First-principles data

According to r²SCAN, Mg incorporated on the Si sublattice next to B incorporated on the C sublattice in 4H-silicon carbide (space group P63mc, #186) (on the hexagonal C and hexagonal Si sites, magnetic moment 0 μB in the +3 charge state and 1 μB in the +2 state, metastable configuration at charge +2) (remark: it has rearranged away from the named sites; the same atoms are lower as another defect; one charge is never the lowest (negative U); one charge would lose its carrier to a band; such values missed their lab check) has a Franck–Condon relaxation energy in charge state +2 after a vertical transition from charge state +3 of 1.64 eV.